{"formula": "Sc4WRu5", "sg": "P4/mmm", "case": "neutral Sc-on-W antisite, 40-atom cell", "xc": "r2SCAN-L", "DOS within ~0.4 eV of EF [states/eV per atom]": 0.614}
{"formula": "rhombohedral CuPd3Se6", "sg": "R3", "xc": "r2SCAN+rVV10", "DOS within ~0.4 eV of EF [states/eV per atom]": 0.417}